Simulation summary

At the r²SCAN level, the (110) surface of Ni4Si in I4/m (no spin) shows a surface energy σ of 2.4 J/m2.

At the r²SCAN level, orthorhombic PaB2C in Pmma, orthorhombic shows a bulk modulus of 222 GPa.